Computed values

compound	space group	case	theory	result
MnP-type PdSi(010) surface	Pnma	6.9 Å thick	GGA-PBEsol	average nearest-neighbor distance 2.378 Å; slab thickness d between the centres of the outermost atoms 4.949 Å; smallest interatomic separation 2.352 Å
monoclinic ordered Ga₀.₇₅Al₀.₂₅P₀.₅As₀.₅(010) surface	Cm	9.8 Å thick	GGA-PBE	calculated E_g 0.86 eV
monoclinic ordered Ga₀.₈Al₀.₂P₀.₈As₀.₂	Cm	-	GGA-PBEsol	directional harmonic mean hole mass ⟨1/m_h*⟩⁻¹ 0.213 m₀
WMoN2	Imm2	(100) surface, 8.6 Å film	GGA-PBE	workfunction 4.41 eV